Ti2MnFeIr2Ga2 (P-4m2) by DFT (r2SCAN) -> bulk modulus 169 GPa
C30H32N6NiO4P2S4 (P-1) by r2SCAN+rVV10 shifted to the HSE06 gap -> RI at 589 nm (vibration direction 21° from b) 1.68, refractive index at 589 nm in a direction 18° from the a axis 1.94, 589 nm refractive index for polarization 43° off the c-axis 2.10
cubic Sm3Ir4Sn13 (Pm-3n) by DFT (r2SCAN) -> DOS(EF) (with SOC) 0.34 per eV per atom
hexagonal InTa3S6 (P63/mcm) by DFT (r2SCAN) -> plasma frequency 2.66 eV, rms Fermi velocity ⟨v_F²⟩^(1/2) 3.83 ×10⁵ m/s, ρ·λ 26.9 ×10⁻¹⁶ Ω m², minimum unscreened plasma frequency 0.97 eV, largest principal value of ωp 3.19 eV, ρλ product along the best axis 18.6 ×10⁻¹⁶ Ω m²